Relaxed structures from a DFT study of a Si dangling bond (backed by two Si and one O) near the interface of HfO2 on Si(001)

They can include metastable forms and reference structures, such as a clean host or a free molecule. Learned potentials proposed many of the starting structures, and made any amorphous part.

A reaction's end (H5Hf39O90Si104, charge -1), relaxed in HSE06:
238
Lattice="10.8885 0 0 0 10.8885 0 -0.3885 -0.5417 31.6355" pbc="T T T"
O 1.345 9.345 0.181
O 1.193 4.133 0.303
Si 7.646 8.388 0.397
Si 0.176 10.473 0.407
Si 5.388 10.725 0.454
Si 2.411 3.066 0.556
Si 5.842 4.964 0.739
Si 10.877 5.181 0.663
Si 2.406 8.22 0.713
Si 7.457 3.175 0.774
Si 1.244 1.306 1.692
Si 9.341 9.472 1.704
Si 6.555 1.332 1.88
Si 9.316 4.024 1.946
Si 3.986 4.093 1.938
Si 6.705 6.792 1.903
Si 3.945 9.505 1.892
Si 1.151 6.739 1.98
Si 8.032 -0.031 3.13
Si 2.561 0.01 3.188
Si 10.737 2.594 3.158
Si 5.292 8.118 3.238
Si 10.637 8.142 3.21
Si 5.224 2.65 3.3
Si 2.597 5.431 3.281
Si 8.057 5.468 3.305
Si 1.204 4.004 4.54
Si 1.167 9.511 4.526
Si 6.679 9.503 4.539
Si 3.883 1.306 4.643
Si 9.369 1.292 4.555
Si 6.636 4.054 4.58
Si 3.923 6.794 4.63
Si 9.391 6.796 4.664
Si 5.301 -0.056 5.926
Si 10.711 -0.051 5.933
Si 8.011 2.675 5.91
Si 10.766 5.386 5.933
Si 2.527 8.155 5.924
Si 2.534 2.684 5.966
Si 5.277 5.402 5.958
Si 7.996 8.155 5.956
Si 1.171 1.317 7.297
Si 6.65 1.316 7.294
Si 3.912 4.041 7.323
Si 9.375 4.035 7.267
Si 1.212 6.759 7.309
Si 6.642 6.776 7.294
Si 3.919 9.484 7.277
Si 9.362 9.49 7.323
Si 2.56 -0.039 8.621
Si 10.715 2.687 8.648
Si 8.018 5.404 8.614
Si 5.261 8.114 8.643
Si 7.998 -0.043 8.678
Si 5.285 2.668 8.665
Si 2.562 5.405 8.689
Si 10.72 8.111 8.665
Si 3.894 1.3 10.01
Si 9.366 1.339 10.015
Si 1.186 4.025 10.033
Si 6.669 4.061 9.983
Si 9.362 6.73 10.017
Si 3.943 6.756 10.04
Si 1.222 9.485 9.988
Si 6.606 9.469 10.015
Si -0.123 -0.019 11.331
Si 7.949 8.059 11.347
Si 5.244 -0.052 11.375
Si 2.557 2.666 11.389
Si 8.012 2.716 11.357
Si 5.294 5.36 11.379
Si 10.724 5.386 11.402
Si 2.573 8.135 11.364
Si 6.537 1.437 12.645
Si 9.353 9.478 12.561
Si 3.979 3.958 12.744
Si 1.249 6.75 12.715
Si 1.209 1.309 12.785
Si 9.368 4.033 12.792
Si 6.624 6.694 12.787
Si 3.892 9.476 12.784
Si 7.967 0.023 13.763
Si 10.71 8.158 13.934
Si 2.662 5.371 14.056
Si 5.229 8.056 14.118
Si 2.574 -0.02 14.192
Si -0.116 2.702 14.165
Si 5.417 2.802 14.215
Si 8.018 5.373 14.184
Si 6.684 9.57 15.134
Si 9.236 1.272 15.255
Si 9.496 6.781 15.364
Si 1.151 9.411 15.4
Si 4.021 1.339 15.502
Si 1.332 4.08 15.508
Si 3.946 6.667 15.592
Si 7.075 4.311 16.089
Si 8.125 8.332 16.416
Si 10.342 10.577 16.526
Si 2.019 7.593 16.601
Si 5.538 -0.027 16.716
Si 0.351 5.871 16.677
Si 7.747 2.205 16.828
Si 2.964 2.96 16.87
H 8.076 4.989 17.057
Si 5.181 5.227 17.144
O 9.187 9.48 17.192
O 6.641 1.057 17.313
O 6.992 7.679 17.345
O 4.078 4.013 17.572
O 10.605 0.42 17.989
H 8.552 2.501 18.035
H 2.225 8.022 18.003
O 4.985 9.898 17.955
O -0.002 5.461 18.204
O 2.381 2.339 18.277
O 5.646 5.847 18.602
Hf 5.969 8.027 19.032
Hf 9.227 10.246 19.277
Hf 0.994 1.417 19.421
O 7.719 9.002 19.424
O 1.674 10.322 19.531
O 3.892 7.936 19.597
Hf 3.676 10.029 19.691
O 10.579 2.862 19.773
O 8.079 0.892 19.906
Hf 10.105 4.884 19.919
O 8.575 6.185 19.875
O 4.326 1.092 19.954
O 5.962 3.048 20.044
Hf 3.933 3.197 20.179
O 10.112 8.779 20.293
O 2.482 4.593 20.48
Hf 6.82 4.996 20.453
O 8.495 3.798 20.616
O 5.48 9.764 20.625
O 10.49 0.407 20.756
Hf 6.239 0.924 20.781
O 6.514 7.17 20.767
O 2.078 2.003 21.043
O 4.809 5.088 21.074
Hf 3.331 6.643 21.129
Hf 8.383 7.879 21.172
Hf 9.206 2.041 21.35
O 0.322 5.292 21.52
Hf 0.848 9.605 21.459
O 1.504 7.668 21.577
O 2.931 10.106 21.624
O 7.601 9.91 21.91
O 7.318 1.964 22.187
O 4.028 2.909 22.226
Hf 1.647 3.829 22.257
O 4.4 7.694 22.335
O 9.127 6.374 22.433
O -0.233 2.838 22.55
O 6.895 4.957 22.501
O 5.243 0.504 22.651
Hf 3.197 0.901 22.718
Hf 5.695 9.123 22.745
O 10.163 8.752 22.833
O 3.02 5.458 22.928
Hf 0.146 6.783 22.986
Hf 5.001 4.55 23.213
O 1.058 -0.24 23.266
O 7.409 7.982 23.266
O 9.221 0.781 23.407
O 2.027 2.276 23.657
Hf 8.609 9.773 23.718
Hf 7.827 6.027 24.021
Hf 0.203 1.497 24.074
Hf 6.774 1.509 24.09
O 0.853 5.066 24.051
O 1.623 7.749 24.343
O 5.952 3.255 24.401
O 6.661 10.38 24.438
O 3.306 -0.231 24.479
O 5.727 6.006 24.518
O 9.929 6.669 24.843
O 4.972 8.6 24.758
Hf 2.603 6.014 24.935
O 3.656 4.268 25.081
O 8.543 4.432 25.224
Hf 1.661 9.606 25.241
O 0.244 2.873 25.535
O 5.128 1.352 25.608
O 8.849 9.622 25.71
O 0.734 0.424 25.786
O 7.978 1.528 25.773
Hf 10.511 4.817 25.763
O 7.649 7.048 25.858
Hf 4.794 10.287 25.879
Hf 5.674 7.266 26.103
Hf 4.386 3.021 26.387
O 1.409 5.669 26.54
O 3.654 6.839 26.487
Hf 9.414 7.784 26.566
O 0.342 8.74 26.719
O 3.061 9.505 26.768
Hf 7.807 3.296 26.862
O 5.945 4.186 26.909
O 6.224 9.2 27.055
Hf 8.019 -0.124 27.315
Hf 0.491 1.838 27.35
O 2.519 2.705 27.34
O 9.786 3.398 27.359
O 9.905 6.004 27.515
O 4.511 0.319 27.947
O 9.834 0.505 27.862
O 7.124 1.708 28.042
Hf 2.333 6.656 28.109
O 6.104 6.737 28.127
O 8.912 8.912 28.215
O 1.445 0.224 28.544
O 7.832 4.336 28.744
O 3.681 5.284 28.683
Hf -0.061 9.731 28.681
O 4.74 2.949 28.776
Hf 3.127 9.93 28.771
Hf 5.856 4.886 28.893
Hf 10.102 4.633 29.022
O 1.652 8.457 28.972
O 0.542 2.981 29.084
O 6.949 -0.443 29.184
Hf 2.516 3.615 29.162
O 1.212 5.361 29.183
Hf 6.368 8.487 29.183
Hf 5.648 1.164 29.281
O 4.394 8.478 29.272
O 7.487 7.372 30.505
O 10.241 10.231 30.523
O 4.484 0.008 30.685
O 2.77 2.434 30.754
O 5.38 4.838 30.814
H 7.28 2.289 30.932
O 9.792 5.103 30.923
H 2.667 7.001 31.192
O 6.109 9.032 31.61

A reaction's end (H5Hf39O90Si104, charge -1), relaxed in HSE06:
238
Lattice="10.8885 0 0 0 10.8885 0 -0.3885 -0.5417 31.6355" pbc="T T T"
O 6.549 9.623 0.034
O 1.385 9.384 0.174
O 1.213 4.164 0.313
Si 7.671 8.417 0.416
Si 0.193 10.488 0.404
Si 5.46 10.784 0.515
Si 2.417 3.081 0.574
Si 5.866 4.978 0.741
Si -0.001 5.206 0.661
Si 2.442 8.258 0.717
Si 7.489 3.198 0.797
Si 1.248 1.327 1.702
Si 9.371 9.493 1.722
Si 6.606 1.374 1.945
Si 4.007 4.112 1.942
Si 6.718 6.816 1.908
Si 3.976 9.548 1.902
Si 9.338 4.059 1.967
Si 1.172 6.772 1.972
Si 2.577 0.039 3.198
Si 8.075 -0.005 3.164
Si 10.754 2.624 3.175
Si 5.311 8.149 3.247
Si 10.666 8.168 3.223
Si 5.245 2.69 3.329
Si 2.617 5.462 3.279
Si 8.072 5.502 3.319
Si 1.224 4.038 4.548
Si 1.187 9.544 4.541
Si 9.397 1.326 4.584
Si 6.653 4.097 4.604
Si 3.938 6.827 4.636
Si 6.698 9.532 4.552
Si 3.895 1.339 4.655
Si 9.408 6.83 4.677
Si 5.316 -0.023 5.936
Si 8.028 2.712 5.927
Si 10.783 5.418 5.943
Si 2.544 8.187 5.936
Si 10.736 -0.019 5.955
Si 2.549 2.719 5.978
Si 5.291 5.444 5.977
Si 8.014 8.189 5.971
Si 1.19 1.353 7.315
Si 6.661 1.354 7.303
Si 3.924 4.079 7.334
Si 9.39 4.074 7.284
Si 1.224 6.795 7.321
Si 6.656 6.818 7.312
Si 3.933 9.52 7.289
Si 9.375 9.527 7.339
Si 2.575 -0.004 8.637
Si 8.034 5.447 8.631
Si 8.008 0 8.689
Si 5.296 2.707 8.675
Si 10.727 2.721 8.664
Si 2.573 5.441 8.702
Si 10.73 8.146 8.679
Si 5.274 8.157 8.659
Si 3.905 1.344 10.023
Si 9.375 1.376 10.031
Si 1.191 4.066 10.046
Si 6.678 4.101 9.992
Si 9.37 6.776 10.04
Si 1.227 9.524 10
Si 6.615 9.518 10.028
Si 3.953 6.795 10.05
Si -0.119 0.015 11.349
Si 5.244 -0.013 11.392
Si 2.554 2.698 11.4
Si 8.03 2.77 11.367
Si 5.32 5.415 11.39
Si 10.725 5.418 11.421
Si 7.956 8.118 11.363
Si 2.575 8.168 11.37
Si 6.593 1.445 12.645
Si 9.353 9.527 12.596
Si 3.954 4.04 12.733
Si 1.252 6.782 12.723
Si 1.196 1.357 12.801
Si 9.371 4.074 12.824
Si 6.646 6.752 12.806
Si 3.891 9.506 12.788
Si 8.018 0.096 13.842
Si 10.691 8.162 13.937
Si 2.656 5.423 14.088
Si 5.231 8.101 14.128
Si 2.544 -0.007 14.178
Si -0.148 2.712 14.204
Si 5.297 2.722 14.153
Si 7.973 5.369 14.223
Si 6.68 9.624 15.137
Si 9.147 1.422 15.391
Si 9.479 6.78 15.391
Si 1.105 9.449 15.396
Si 1.317 4.111 15.51
Si 3.969 1.311 15.555
Si 6.666 3.956 15.643
Si 3.942 6.729 15.616
H 9.419 4.159 16.399
Si 8.114 8.36 16.396
Si 10.296 -0.245 16.51
Si 2.008 7.66 16.611
Si 0.371 5.913 16.707
Si 5.533 -0.025 16.759
Si 2.923 2.975 16.88
Si 7.703 2.334 17.143
H 9.244 3.825 17.073
Si 5.181 5.183 17.06
O 9.17 9.503 17.174
O 6.99 7.665 17.302
O 6.566 1.068 17.408
O 4.045 4.023 17.561
O 4.957 9.845 17.945
O 10.612 0.399 18.003
H 2.206 8.107 18.007
O 0.06 5.512 18.245
O 2.369 2.339 18.291
O 5.751 5.753 18.501
Hf 5.968 7.981 18.991
Hf 9.221 10.218 19.265
Hf 0.986 1.38 19.421
O 7.707 8.968 19.397
O 1.667 10.282 19.534
O 3.897 7.864 19.568
Hf 3.667 9.971 19.687
O 10.582 2.834 19.768
O 8.578 6.139 19.835
O 8.079 0.863 19.89
O 4.297 1.039 19.941
Hf 10.116 4.849 19.915
O 5.943 2.981 20.047
Hf 3.91 3.153 20.164
O 10.095 8.743 20.286
Hf 6.818 4.94 20.396
O 2.461 4.548 20.478
O 8.501 3.772 20.632
O 5.471 9.716 20.61
Hf 6.228 0.892 20.748
O 6.509 7.109 20.711
O 10.485 0.371 20.753
O 2.07 1.96 21.046
O 4.798 5.043 21.014
Hf 3.321 6.593 21.109
Hf 8.365 7.831 21.14
Hf 9.198 2.009 21.334
Hf 0.837 9.564 21.449
O 0.313 5.253 21.524
O 1.494 7.627 21.562
O 2.926 10.057 21.626
O 7.589 9.869 21.892
O 7.312 1.921 22.159
O 4.012 2.879 22.215
Hf 1.64 3.786 22.258
O 4.405 7.643 22.305
O 9.115 6.346 22.412
O -0.241 2.796 22.545
O 6.877 4.949 22.459
O 5.236 0.475 22.626
Hf 3.192 0.869 22.699
Hf 5.676 9.091 22.723
O 10.158 8.719 22.833
O 3.023 5.415 22.916
Hf 0.136 6.747 22.976
Hf 5.007 4.512 23.184
O 7.386 7.944 23.241
O 1.042 -0.287 23.263
O 9.199 0.744 23.403
O 2.017 2.229 23.654
Hf 8.595 9.731 23.696
O 0.845 5.026 24.041
Hf 7.806 5.994 23.995
Hf 0.189 1.455 24.065
Hf 6.772 1.479 24.06
O 1.618 7.701 24.332
O 5.994 3.237 24.352
O 6.633 10.347 24.429
O 3.296 -0.266 24.459
O 5.703 5.97 24.503
O 4.952 8.56 24.738
O 9.912 6.632 24.827
Hf 2.6 5.959 24.919
O 3.649 4.21 25.079
O 8.524 4.402 25.199
Hf 1.642 9.568 25.206
O 0.22 2.834 25.524
O 5.108 1.343 25.578
Hf 10.487 4.778 25.745
O 8.826 9.587 25.691
O 0.727 0.389 25.779
O 7.962 1.496 25.758
O 7.626 7.01 25.843
Hf 4.8 10.265 25.838
Hf 5.651 7.233 26.089
Hf 4.343 2.973 26.412
O 1.389 5.61 26.517
O 3.633 6.79 26.483
Hf 9.394 7.752 26.545
O 0.323 8.706 26.696
O 3.059 9.449 26.724
Hf 7.771 3.274 26.834
O 5.907 4.16 26.893
O 6.203 9.175 27.034
Hf 7.999 -0.139 27.288
Hf 0.46 1.806 27.34
O 2.478 2.671 27.349
O 9.753 3.364 27.341
O 9.888 5.971 27.497
O 4.481 0.307 27.923
O 9.815 0.464 27.851
O 7.114 1.698 28.024
Hf 2.276 6.596 28.081
O 6.057 6.727 28.131
O 8.892 8.873 28.201
O 1.421 0.185 28.531
O 7.804 4.327 28.721
O 3.637 5.258 28.696
Hf -0.091 9.694 28.674
Hf 3.092 9.882 28.683
O 4.708 2.93 28.763
Hf 5.819 4.866 28.878
O 1.637 8.406 28.935
Hf 10.05 4.597 29.011
O 6.947 -0.453 29.148
O 0.495 2.941 29.084
Hf 2.467 3.584 29.171
O 1.166 5.319 29.172
Hf 6.379 8.481 29.174
Hf 5.626 1.143 29.264
O 4.422 8.564 29.343
O 7.492 7.398 30.521
O 10.235 10.211 30.519
O 4.607 0.129 30.778
O 2.75 2.422 30.762
O 5.398 4.828 30.809
O 9.784 5.089 30.917
H 7.322 2.291 30.965
H 2.701 7.033 31.199
